Calculated properties

compound, symmetry, system, method, remark, result
GeSe (amorphous), -, "reaction Ge-Se + H2 → Ge-H + H-Se of one molecule with one Ge-Se bond, at one 2.52 Å bond picked as typical, with the attacked Ge bonded to 3 Se, and the leaving Se to 2 Ge at an angle of 109° to the bond", r2SCAN+rVV10, not checked against measurements; a learned potential made the glass; includes a lasting rearrangement of the glass, relative energy ΔE of the reactant complex (free gas + empty glass = 0) 0.23 eV
a-In–Ga–Zn–O with cation ratio In:Ga:Zn = 1:2:1, -, "In atom (bonded to 6 O; 3.04 Å from the defect) at interstitial H (charge +1; as a hydroxyl; nearest metals Ga at 2.3 Å, Ga at 2.6 Å, In at 2.7 Å, Ga at 2.8 Å and In at 3.0 Å)", DFT (r2SCAN), "not checked against measurements; a learned potential made the glass; without the cell's charged background, about 0.2 eV higher per unit of positive charge; with the core hole its sign may differ", "In 1s binding energy shift in the initial-state approximation, relative to the In mean in the pristine film -0.40 eV; initial-state In 1s core-level binding energy shift relative to the same atom in the defect-free structure 0.26 eV"
A-type lanthanum oxide, -, "complex of substitutional zirconium on the lanthanum site and a native oxygen interstitial (Zr_La–O_i), charge +1, at a 6-fold site of O, C1 symmetry, local vibrational mode: the only one found about its light atoms, mainly a stretch of O-O", DFT (r2SCAN), -, proportion of the vibrational mode's kinetic energy localised on the oxygen of the defect 0.52; normalised kinetic energy distribution (KED) weight in the mode for a neighbouring O atom 1.46 Å away from the defect's O 0.48; tilt of the defect O atom's oscillation direction away from the c-axis 54 degrees
Cl transfer to the surface (SiH2Cl2* → SiH2Cl* + Cl*) on the Si-terminated NiSi2(111) slab with a preadsorbed Ni layer of 15.6 atoms nm⁻², -, 1.15 nm² cell, rev-vdW-DF2, -, "d_TS(Si-Cl), breaking bond 2.65 Å; imaginary frequency of the transition state (magnitude, rigid slab) 117 1/cm; net adsorbate charge at the transition state from Bader analysis -0.35 e; zero-point energy correction to the forward activation energy -0.02 eV"
gas-phase reaction Sc(CH3O)2Br + CH3OH → Sc(CH3O)3 + HBr, -, -, ωB97X-D3(BJ), -, "Sc–Br bond distance (reacting bond, first reactant) 2.49 Å; Mayer bond order (MBO) of the reactive Sc–Br bond in the first reactant 0.92; q(Sc) (Hirshfeld, reactant 1) 0.76 e; H–O bond length (reacting bond, second reactant) 0.96 Å; Mayer bond order (MBO) of the reactive H–O bond in the second reactant 0.98"
gaseous Mo(iPrCp)2, -, name: bis(isopropylcyclopentadienyl)molybdenum, G0W0@ωB97X-D3(BJ)//ωB97X-D3(BJ), not checked against measurements, "negative of the energy of occupied level 7 relative to vacuum, counted from the highest, degenerate levels grouped 9.1 eV; negative of the energy of occupied level 8 relative to vacuum, counted from the highest, degenerate levels grouped 9.4 eV; negative of the energy of occupied level 9 relative to vacuum, counted from the highest, degenerate levels grouped 9.6 eV; negative of the energy of occupied level 10 relative to vacuum, counted from the highest, degenerate levels grouped 11.7 eV; negative of the energy of occupied level 11 relative to vacuum, counted from the highest, degenerate levels grouped 11.8 eV; negative of the energy of occupied level 12 relative to vacuum, counted from the highest, degenerate levels grouped 12.0 eV"
2H-MoS2 (P63/mmc) with Zr on 12.5% of the Mo sites (2.3×10²¹ cm⁻³), -, "bulk layered crystal, periodic array of neutral dopants, at the undoped r2SCAN+rVV10 lattice, no spin-orbit coupling", LAK on r2SCAN+rVV10 geometries, not checked against measurements; one dopant per cell can't show mixed charge states, number of delocalised holes introduced per dopant 2
intermediate in the aqueous cleavage of the Si-O bond of Si(OH)3-OSi(NH2)3 (a cluster model of silicon oxynitride) by H3PO4, -, "3 further explicit waters, etchant at 1 mol/L, associative path; at this point: adduct", B3LYP-D4/C-PCM, -, Si(central)–O(leaving) bond length 1.672 Å
gas-phase reaction RhCl3 → RhCl2 + Cl, -, -, a collision-limit estimate on CCSD(T)//PBE0-D3(BJ) with Lindemann falloff, not checked against measurements; a ground state's spin is unsure; the program warned about an electronic state; the products need a change of spin, "log k upper limit (base 10, k in s⁻¹) at 300 °C and 100 Pa N2 -5.9"
amorphous HfOF2, -, "ligand transfer F* + AlCl(CH3)2 → Cl* + AlF(CH3)2, which hands Cl to a top Hf atom (originally bonded to 6 F), 1.39 nm² cell", r2SCAN+rVV10, not checked against measurements; one site of one small amorphous model, "adsorption energy E_ads prior to reaction, with negative values for exothermic adsorption -2.01 eV; ΔE_r from isolated reactants to desorbed products 0.04 eV; reaction energy from the separated reactants to the adsorbed products, before desorption -2.17 eV; desorption energy (E_des) of the gas-phase product 2.22 eV"
monoclinic hafnium oxide, "P21/c, no. 14", "complex of substitutional tin on the hafnium site and substitutional tin on the hafnium site (Sn_Hf–Sn_Hf), charge +1, spin 1/2, about C1 symmetry, nucleus: O with 1 Sn at 2.17 Å and 2 Hf at 2.18 to 2.24 Å, with the most spin", hybrid DFT (HSE06), -, ¹⁷O A_iso -47.6 MHz; ¹⁷O anisotropic HFCC A_aniso (A∥ = A_iso + 2A_aniso) -119 MHz; C_Q(¹⁷O) -13.1 MHz; asymmetry parameter of the electric-field-gradient (EFG) tensor 0.33; Voronoi spin population of the atom 0.799 electrons; site-projected net spin of s character (PAW sphere) 0.012 electrons
amorphous Ga-Zn mixed oxide with a molar Ga-to-Zn ratio of 1:5, -, "O atom (bonded to 1 Ga and 3 Zn at 1.91 to 2.04 Å), defect-free, quenched sample 4", DFT (r2SCAN), such values missed their lab check; a learned potential made the glass, NQCC C_Q for ¹⁷O 1.45 MHz; EFG tensor asymmetry 0.84
α-cristobalite SiO2(101) slab with single (Q3) silanols at a coverage of 4.9 nm⁻², -, "O atom (in H2IO3Si; bonded to O and Si) of the adsorbed product of the step O-SiH2I* + O3 → O-SiHI(OOOH)* (earlier: SiH2I2 binds at O-H and loses I as HI), coverage 0.61 per nm²", PBEsol ΔSCF on r2SCAN+rVV10 geometries, not checked against measurements; the product may have lower forms, "BE(O 1s) − BE(O 1s, O bonded to O in O3 gas) -2.83 eV"
F/AlN(0001) at θ = 0.75 F per surface Al, -, "surface Al atom (bonded to 3 N, and to O of the adsorbate; 1.7 Å below the adsorbate-free surface's top heavy atom) beside intact adsorbed MeOH, coverage 1.00 per nm²", HSE06 ΔSCF on r2SCAN+rVV10 geometries, "its lab check passed, but had no case like this; the slab has an unscreened polarization field; the slab's own field lowers the top's lines by roughly 0.55 eV against the substrate's; its calibration, in a metal, may not carry over; a bond of the surface opens", "Al 2p3/2 BE (vs. E_vac of the adsorbate-free surface, one-point calibration to experiment) 80.41 eV"
3R-MoS2, R3m, interstitial Au, DD-RSH-CAM, -, "d_min(Au–S), q = +1 2.18 Å; d_min(Au–S), q = 0 2.46 Å"
MgCl2 (bulk), R-3m, etch reaction MgCl2(s) + PF3(g) → MgCl2(PF3)(g), HSE06-D3(BJ)//r2SCAN+rVV10, only r2SCAN+rVV10 has a lab check's verdict, overall reaction energy per removed atom 2.44 eV
bixbyite scandium oxide, -, "substitutional manganese on the scandium site (Mn_Sc), on the 8a site with 6 O neighbours at a mean 2.12 Å", hybrid DFT (HSE06), this charge state isn't settled, "d_min(Mn–O), q = -1 2.20 Å; Mn displacement from the ideal lattice site, charge state -1 0.00 Å"
"Si(NH2)2F-N(SiH3)2 + HO2⁻ (O-O intact) in aqueous solution, Si-N bond cleavage (silicon nitride cluster model)", -, "3 further explicit waters, etchant at 1 mol/L, associative path", r2SCAN-D4/SMD//B3LYP-D4, this method missed its lab check, "relative Gibbs energy of intermediate 3 (adduct, 25 °C, separated reactants = 0) -45.4 kJ mol⁻¹; TS4 Gibbs energy ΔG referenced to the separate reactants at 25 °C (transfer of hydrogen) -26.9 kJ mol⁻¹; ΔG for forming the fourth intermediate, an adduct, from the isolated reactants at 25 °C -21.1 kJ mol⁻¹; ΔG_TS5 vs. separate reactants (Si-N breaking, H transfer, 25 °C) 27.6 kJ mol⁻¹; G(product complex) − G(separated reactants) at 25 °C -40.0 kJ mol⁻¹"
monoclinic zirconia, -, "complex of substitutional fluorine on the oxygen site and the fluorine interstitial (F_O–F_i), charge -1, spin 1/2, on the O site with 3 Zr at a mean 2.09 Å, about C1 symmetry, nucleus: Zr with 7 O at 2.05 to 2.21 Å, 4.08 Å from the atom with the most spin", PBEsol on HSE06 geometries, -, Voronoi spin population of the atom 0.014 electrons
"SnSSe/SnSe2 heterobilayer, SnSSe top layer (S-Sn-Se from below) offset by 7/12 of the cell's long diagonal from AbC CaB stacking", -, "sites lettered from the bottom, anions in capitals, strained to a common lattice, AbC AbC is at 1/3", r2SCAN+rVV10, not checked against measurements, stacking energy relative to AbC AbC 23.21 meV per unit cell; interlayer distance between facing atomic planes 3.221 Å; ΔV (top vacuum − bottom vacuum) 268.2 mV
alpha-alumina, "R-3c, no. 167", "complex of substitutional carbon on the aluminum site and substitutional carbon on the aluminum site (C_Al–C_Al), charge +3, spin 1/2, about C1 symmetry, nucleus: Al with 6 O at 1.83 to 2.00 Å, 1.89 Å from the atom with the most spin", DD-PBE0 on HSE06 geometries, -, ²⁷Al C_Q -2.64 MHz; Voronoi spin population of the atom -0.009 electrons
O-doped Au Σ5 (310)[001] symmetric tilt grain boundary (fcc), -, one solute atom per 0.54 nm², DFT (r2SCAN), this method missed its lab check; may depend strongly on the coverage, "segregation energy at the most stable site, relative to an interstitial site in bulk Au (negative = favorable segregation) -0.59 eV"
purple plague (AuAl2), "Fm-3m, no. 225", "free-standing (111) slab, 1.04 nm thick,, 9 atomic layers, both faces Al-terminated and cut 0.87 Å above the next Au layer, 300 K, current along [1-21]", PBEsol + non-self-consistent spin-orbit coupling on rescaled r2SCAN geometries, not checked against measurements, ballistic conductance per unit width 8.70 G₀/nm; Sharvin conductance per unit area 0.649 ×10¹⁵ S/m²; area-normalized ballistic conductance relative to bulk 0.939; electrical conductivity normalized to the bulk value for the same constant relaxation time 0.584
zirconium diboride (ZrB2), "P6/mmm, no. 191", substitutional calcium on the zirconium site (Ca_Zr), RPBE on r2SCAN geometries, not checked against measurements; may not be converged with the cell's size, solution energy of Ca relative to bulk Ca and bulk Zr 2.73 eV
β-Si3N4(0001) with 6.0 NH2 and 6.0 NH per nm², -, "reaction N-H* + N-Si(NH2)3* → (N)2Si(NH2)2* + NH3 (condensation; following N-H* + SiCl4 → N-SiCl3* + HCl and then N-SiCl3* + NH3 → N-SiCl2(NH2)* + HCl and then N-SiCl2(NH2)* + NH3 → N-SiCl(NH2)2* + HCl and then N-SiCl(NH2)2* + NH3 → N-Si(NH2)3* + HCl; the grafted Si is bonded to one NH of the surface), 1.50 nm² cell", HSE06-D3(BJ)//r2SCAN+rVV10 with a ωB97M-V cluster correction, not checked against measurements; a higher saddle may lie on the way, barrier height ΔE‡ 2.13 eV
excess oxygen atom in a-Ni55W45, -, "in one cell, at the highest saddle of the easiest endless path, with nearby atoms Ni 1.85, W 2.04, W 2.05, W 2.07, Ni 2.14, W 2.49 Å away", DFT (r2SCAN), a learned potential made the glass, "imaginary mode frequency of O, lowest of three, host atoms frozen 270 1/cm; O vibrational frequency (host atoms fixed, middle of three modes) 517 1/cm; oxygen vibrational wavenumber in the fixed host (highest of three modes) 582 1/cm"
near-interface Si vacancy in Si4O5N2/Si(001), -, "3.4 Å into the Si from interface 1, at a site bonded to 4 Si", DFT (r2SCAN), one site in one model; one charge is only metastable; a nearby site is lower; a lower state of another sort isn't counted; not converged with the cell's size; the same calculation in HSE06 missed its lab check, (-1/-2) charge transition level above the Si VBM 0.82 eV
bilayer of GaSe-type Ga2SSe (S-Ga-Ga-Se from the bottom) on GaSe with its upper layer shifted 5/12 of the cell's long diagonal from AbbA AccA stacking, -, "sites lettered from the bottom, anions in capitals, strained to a common lattice, AbbA BaaB is at 1/3", r2SCAN+rVV10, not checked against measurements, E − E(AbbA BaaB) 7.80 meV per unit cell; interlayer distance between facing atomic planes 3.315 Å; ΔV (top vacuum − bottom vacuum) 208.0 mV
the reaction Mo((CH3)3CN)2Cl2* → Mo((CH3)3CN)Cl2* + (CH3)3CN* on Mo(110) precovered with 3.4 C2H5 per nm², -, 1.75 nm² cell, rev-vdW-DF2, this method missed its lab check on clean surfaces' barriers; it may split as it lands, energy barrier for the surface reaction from the adsorbed initial state 0.72 eV
attack of HF on SiF3-OHf(OH)3 (a cluster representing hafnium silicate) that breaks the Si–O bond in water, -, "3 further explicit waters, etchant at 1 mol/L, associative path", ωB97M-V/SMD//B3LYP-D4, "this method missed its lab check; the change with temperature is unreliable; the metal has fewer neighbors than in many solids, so may react far more easily than its film; the metal may hold too few waters; forms with a further bridge, which can be much lower, were left out", Δ‡G at 80 °C (greatest increase from the reactants or any preceding local minimum) 44.3 kJ mol⁻¹; log10 of the per-bond transition state theory rate in s⁻¹ at 80 °C in 1 M etchant 6.3
planar-constrained hexagonal h-AlN with 8.33% of the cations replaced by Zn and 8.33% by Zr, -, "clamped to the wurtzite phase's (0001) plane at +3% biaxial strain, one quasi-random Al40Zn4Zr4N48 cell", HSE06 on r2SCAN+rVV10 geometries, this method missed its lab check, theoretical band-gap energy (counting any defect levels) 3.0 eV
diamond-cubic germanium, -, "nitrogen-vacancy complex (N_Ge–V_Ge), at the measured lattice, charge -2, spin 1/2, about Cs symmetry, nucleus: N with 3 Ge at 1.94 to 1.95 Å, part of the defect, 4.18 Å from the atom with the most spin", r2SCAN on HSE06 geometries, probably depends on the cell's size; sensitive to the k-mesh; in a test radical the isotropic part was over 25% off the all-electron value, isotropic ¹⁴N hfcc 0.43 MHz; nitrogen-14 anisotropic hyperfine parameter (A∥ − a)/2 0.21 MHz